| Crystal | Symmetry | System | Method | Remark | Result |
|---|---|---|---|---|---|
| a-SiO2 (4.1 OH/nm²) | - | etch step (*O)2SiF2 + H2(g) → (*O)SiHF2 + *OH (H2 breaking the Si-O back bond; once the site has reacted with 1 HF), site: Si, initial bonds: F 1.57 Å, F 1.58 Å, O 1.60 Å, O 1.61 Å, bond broken: 1.61 Å, cell area: 1.45 nm² | r²SCAN+rVV10 | one patch of a glass that a learned potential made; one site of one small amorphous model; the surface is metastable, as it has a lower form; charges from the smooth valence density | q_Bader(reacting Si) at the TS 3.21 e; q_Bader(reacting O) at the TS -1.54 e |
| a-InGaZnO4 (6.9 OH/nm²) | - | W atom (in F4HOW; bonded to 4 F and O, and to 2 O of the surface) of the adsorbed product of the step O-WF5* + H2O → O-WF4(OH)* + HF (earlier: WF6 binds at O-H and loses F as HF), coverage 0.86 × 10¹⁴ cm⁻² | r²SCAN ΔSCF on r²SCAN+rVV10 geometries | its lab check passed, but had no case like this; one small patch, and a learned potential made the glass; the surface is metastable, as it has a lower form; its calibration, in a metal, may not carry over; the product may have lower forms; less sure, as electrons probably drifted into a level that the hole pulls down; functionals disagree widely; less sure for a transition metal in a compound | binding energy Eb of the tungsten 4f7/2 level with respect to the vacuum level of the surface without adsorbates (calibrated to one measured line) 41.80 eV |
| gas-phase dissociative ionization e⁻ + SiMe3(NHtBu) → SiMe2(NHtBu)⁺ + CH3 + 2 e⁻ | - | - | r²SCAN-D4//ωB97X-D3(BJ) | not checked against measurements | thermochemical threshold at 0 K 9.03 eV |
| the gas-phase dissociation Ti(NCO)(OMe)3 → Ti(OMe)3 + NCO | - | - | B2GP-PLYP-D3(BJ)//ωB97X-D3(BJ) | not checked against measurements | BDE at 0 K 4.62 eV |
| unsupported (111) nanosheet comprising 5 cationic layers of m-Hf0.5Zr0.5O2 (P21/c) | - | interleaved Hf and Zr planes, both faces modified with 2 NH-for-O replacement(s) each per 49 Å² cell | r²SCAN+rVV10 | not checked against measurements; sensitive to the arrangement of H | magnitude of the vacuum potential step across the slab 0.02 eV; Δ(E_vac − E_VBM) relative to the bare film (bulk VBM, mean of the two faces) -0.97 eV |
| otherwise hydrogen-covered (000-1) face of 4H-SiC with bilayer steps | - | reaction CH3Cl(g) → CH3* + Cl* (dissociative adsorption; CH3 goes to the C atom and Cl to the Si atom) at an atom of a step's edge and a top atom bonded to it (bare Si and bare C), 2.62 nm² slab cell | RPBE//r²SCAN+rVV10 | not checked against measurements | pre-reaction adsorption energy, negative when bound 0.08 eV; overall reaction energy, from the separated reactants to the product -3.03 eV |
| clean Mo(110) | - | full inhibitor layer of pyrrole (bound by pyrrole → C4H4N* + ½ H2), 4.6 molecules per nm² in a 1.54 nm² surface cell | r²SCAN+rVV10 | this method missed its lab check on layers' densities and losses; the full layer is unfavourable at 200 °C and 100 Pa | reaction energy per molecule, averaged over the layer -1.54 eV; reaction energy for re-adsorption of the most weakly bound molecule -0.29 eV |
| [Bi(CH3N5)(OH)(H2O)4]2+ cation in aqueous media | - | pentagonal pyramidal, singlet, ligand bound by 1 ring N, protonated at ring N; ligand, in any protonation state: 5-aminotetrazolate | ωB97M-V/SMD//B3LYP-D4 with 12 explicit outer waters | - | net IAO charge on the outer-sphere waters 0.40 e |
| polar Pca2₁ phase of Hf0.5Zr0.5O2 with 6.25 cat.% Ga and compensating vacancies on 1.56% of O sites | - | (001) film, -1% biaxial strain, Hf15Zr15Ga2O63 SQS cell, single domain, axis 1 = long axis, axis 3 ∥ P (fluorite reference) | r²SCAN+rVV10 | not checked against measurements | stiffness tensor element c44 77 GPa; stiffness tensor element c55 76 GPa; stiffness tensor element c66 118 GPa |
| gas-phase reaction SbCl2(NEtMe) → SbCl2 + NEtMe | - | - | PBE0-D3(BJ) | - | Sb-L bond length in the reactant (L = leaving ligand, bound through N) 1.985 Å; total WMBO to the leaving ligand 0.94; reciprocal of the compliance constant of the bond that breaks 298 N/m; sum of Bader atomic charges over the leaving ligand in the reactant -0.45 e; unrelaxed electronic dissociation energy 249 kJ/mol |
| aqueous conversion of [FeCl2(OH)(H2O)2] (trigonal bipyramidal, sextet) to [FeCl2(OH)(H2O)3] (octahedral, sextet) | - | balanced with H2O(l) | ωB97M-V/SMD//B3LYP-D4 with 12 explicit outer waters and a learned potential's vibrations | not checked against measurements; unsure by about 10 kJ/mol | change in standard Gibbs free energy at 25 °C 5.0 kJ/mol |
| reaction cyclo[CH2CHCHCHCHCH]* → C6H6* + H* on N/Ti-terminated TiN(100) | - | - | RPBE//rev-vdW-DF2 | not checked against measurements | energy of reaction with all species adsorbed separately -0.10 eV |
| bare CoSi2(111), ending in a Si-Co-Si trilayer | - | O atom (bonded to H, and to Si and Co of the surface) of intact adsorbed OH, coverage 0.91 per nm² | PBEsol ΔSCF on r²SCAN+rVV10 geometries | its lab check passed, but had no case like this | O 1s BE (vs. EF, one-point calibration to experiment) 532.06 eV |
| a-Ta2O5 (4.7 OH/nm²) | - | RuO4 adsorbed, lateral cell area: 1.27 nm² | transition-state theory on HSE06-D3(BJ)//r²SCAN+rVV10 | not checked against measurements; one patch of a glass that a learned potential made; the slab has a lower form | activation energy for molecular desorption from the Arrhenius equation at 250 °C 0.73 eV; base-10 logarithm of the rate constant for desorption of the intact molecule in s⁻¹ at 150 °C 7.0; base-10 logarithm of the rate constant for desorption of the intact molecule in s⁻¹ at 250 °C 8.7; base-10 logarithm of the rate constant for desorption of the intact molecule in s⁻¹ at 350 °C 9.8; base-10 logarithm of the rate constant for desorption of the intact molecule in s⁻¹ at 450 °C 10.6 |
| wurtzite zinc monoxide | - | Mo_Zn defect, minimum-energy configuration at every charge state | r2SCAN | not checked against measurements | lowest principal value of the defect elastic dipole, q = +2, Fermi energy at the valence-band maximum (expansion positive) 7.2 eV; median eigenvalue of Pij for q = +2 and EF = Ev (positive = lattice expansion) 13.5 eV; largest principal elastic dipole component, q = +2, Fermi level referenced to and set at the VBM (positive sign for lattice dilation) 13.5 eV |
| F_O defect in a-In-Zn-O (In/Zn = 5/1) | - | O site initially coordinated by four In (2.08, 2.13, 2.17, 2.27 Å), Fermi level at the CBM, chemical potentials from ½F2 and ½O2 | HISS | a learned potential made the glass; not checked against measurements; one site in one model; includes a lasting rearrangement of the glass | defect formation energy, q = +1 -1.23 eV |
| RuAl(110) with 4.0 F per nm² on its terrace | - | etch step *AlF + *F → AlF2(g) (the Al is an adatom, and takes F from the terrace), 1.00 nm² cell | transition-state theory on rev-vdW-DF2//r²SCAN+rVV10 | not checked against measurements; a higher saddle may lie on the way; its electronic state is in doubt; r2SCAN+rVV10's magnetism here may be an artefact; the products lie above the transition state | base-10 logarithm of the rate constant over the barrier, in s⁻¹, at 25 °C 10.2; base-10 logarithm of the rate constant over the barrier, in s⁻¹, at 250 °C 11.4; base-10 logarithm of the rate constant over the barrier, in s⁻¹, at 600 °C 12.0 |
| O-deficient site (V_O) with added H close to the a-Al2O3/a-InGaZnO4 interface | - | at a depth of 0.4 Å in amorphous Al2O3 from interface 2 | r2SCAN | one site in one model; includes a wider rearrangement of the stack; an unsure charge correction; a lower structure may be missing; the passivant doesn't stay bonded at the defect; binding against interstitial H probably comes from the glass's unlike sites, not an attraction; not checked against measurements | H binding energy relative to interstitial H 5.2 Å into a-Al2O3, positive if bound, EF at midgap of a-InGaZnO4 0.66 eV |
| the aqueous equilibrium [SiO(H2SiO4)(OH)2]²⁻ + H4SiO4 ⇌ [SiO(H2SiO4)(H3SiO4)(OH)]²⁻ + H2O | - | ligand, in any protonation state: silicate | PBE0-D3(BJ)/SMD//B3LYP-D4 with no outer waters | not checked against measurements, and ωB97M-V/SMD's mean absolute error on binding constants is 8.1 log units | log K at 25 °C 7.9 |
| BN | F-43m | antiphase boundary on (110), after sliding sideways from the ideal structure, under 3% compressive strain along the plane's normal, counting the work against that constant stress, repeated every 28 Å | TASK on r²SCAN geometries | not checked against measurements | calculated band gap reduction 1.482 eV; ΔEv relative to the perfect crystal 1.420 eV; E_CBM − E_CBM(perfect crystal) -0.062 eV |
| polar o-phase (Pca21) ZrO2 (001) film with 6 layers of metal ions and vacuum on both sides | - | polar axis: c, supercell: 1×2, negative-to-positive face transfer: 1 O²⁻ per 53 Å² | one-shot HSE06 on r²SCAN+rVV10 orbitals and geometries | not checked against measurements; the k-mesh can miss a band edge | electron affinity of the P+ face measured from the bulk EC 2.53 eV; bulk-based EA of the negatively polarized surface 3.14 eV |
| 6-atom Cu cluster on bare hexagonal La2O3(0001) | - | energetically best arrangement flat on the substrate | r²SCAN+rVV10 | - | shortest Cu-Cu distance in the cluster 2.33 Å; closest contact with a surface O atom 1.91 Å; Bader charge transfer from the cluster to the support (positive when the cluster loses electrons) -0.03 e; net Hirshfeld spin moment of the cluster 0.0 μB; energy to detach the cluster from the support with its shape held frozen (positive if bound) 4.78 eV |
| amorphous gallium zinc oxide with an atomic Ga:Zn ratio of 1:5 | - | O atom (neighbours Ga at 1.81 Å (which has 3 O), Zn at 2.00 Å (4 O), Zn at 2.01 Å (4 O), Zn at 2.16 Å (4 O); 2.85 Å from the defect) at an O vacancy (charge +1; the missing O was bonded to 2 Ga and 1 Zn; nearest metals Ga at 1.6 Å, Zn at 1.8 Å, Ga at 2.1 Å, Zn at 3.4 Å and Zn at 3.4 Å) | HSE06 on r²SCAN geometries | not checked against measurements; a learned potential made the glass; this form is never the stable one in HSE06 | A_iso(¹⁷O) -24.8 MHz; principal ¹⁷O HFCC (smallest in magnitude) -12.1 MHz; ¹⁷O HFC tensor principal value of intermediate magnitude -12.2 MHz; largest-magnitude principal value of the ¹⁷O hyperfine tensor -50.1 MHz |
| amorphous In-Ga-Zn oxide (In:Ga:Zn = 1:2:1) | - | O atom (bonded to 1 In, 1 Ga and 2 Zn; 3.26 Å from the defect) at interstitial H (charge -1; as a hydroxyl; nearest metals Ga at 2.5 Å, Ga at 2.6 Å, Ga at 2.9 Å, Ga at 3.0 Å and Zn at 3.2 Å) | HSE06 on r²SCAN geometries | such values missed their lab check; a learned potential made the glass; metals trap two of the electrons, and in HSE06 such forms are almost never as stable as charge +1 | C_Q(¹⁷O) -1.73 MHz |
| bare cubic TaN(100), distorted | - | Xe atom (bonded to Ta of the surface) of reacted XeF2 (split into Xe (on Ta) and 2 × F (on Ta)), coverage 0.65 per nm² | PBEsol ΔSCF on r²SCAN+rVV10 geometries | not checked against measurements; the thin slab distorts; the surface is metastable, as it has a lower form; the slab is probably too thin, so it may be 0.4 eV off; other products may be lower | work-function-corrected Xe 3d5/2 binding energy shift vs. Xe with 2 bonded F neighbours in XeF2 vapour (Φ of the adsorbate-free surface added) -4.81 eV |
| B4C | Cm | interstitial F | r²SCAN with HSE06 band edges | a lower state may be missing; the host's gap may be too narrow | (+/−) thermodynamic transition level above the valence band edge 2.96 eV; (+/−) thermodynamic transition level below the conduction band edge 0.83 eV |
| the reaction N2H4* → NH2NH* + H* on Rh(211) | - | - | r²SCAN+rVV10//rev-vdW-DF2 | not checked against measurements; the slab's lower magnetic state isn't used | energy of reaction with all species adsorbed separately -0.46 eV |
| a-In–Ga–Zn–O with cation ratio In:Ga:Zn = 5:1:3 | - | O atom (bonded to 1 In and 3 Zn; 2.61 Å from the defect) at an O vacancy holding two H (charge 0; as two H on metals; the missing O was bonded to 3 In and 1 Zn; nearest metals In at 2.0 Å, In at 2.5 Å, Zn at 2.5 Å, In at 2.7 Å and In at 2.8 Å) | HSE06 on r²SCAN geometries | such values missed their lab check; a learned potential made the glass; includes a lasting rearrangement of the glass | C_Q(¹⁷O) -2.74 MHz |
| reaction Sc(N(CH3)2)3* + H* → Sc(N(CH3)2)2* + HN(CH3)2* on Al/Sc-terminated Al3Sc(111) | - | - | rev-vdW-DF2 | this method missed its lab check; the saddle is only one stage's, and another may be higher; DFT didn't follow the whole path | energy barrier measured from the isolated adsorbed reactants 1.01 eV |
| the Σ33 (441)[1-10] symmetric tilt grain boundary in fcc Cu | - | - | PBEsol | the same calculation in r2SCAN missed its lab check; a lower structure may exist; may depend on the cell's size | grain-boundary energy, γGB 0.881 J/m^2 |
| CH3C(CH2)CH2 adsorbed on W(110) | - | - | rev-vdW-DF2 | - | net charge of the adsorbed species by Bader analysis -0.97 e; Δφ on adsorption at 1.14 nm² per adsorbate -0.66 eV; largest harmonic frequency of the adsorbed species 3004 cm^-1 |
| Ca-doped SrTiO3 perovskite (4 Ca replacing Sr per 8 f.u.) | - | (001)-oriented film, +3% biaxial epitaxial strain, one SQS supercell, Pm symmetry, apc ≤ bpc | PBEsol on r²SCAN+rVV10 geometries | this method missed its lab check; for one orientation of the dopants | high-frequency dielectric constant along a 5.18; optical dielectric constant along the b axis 5.40; optical permittivity ε∞ along c 5.77 |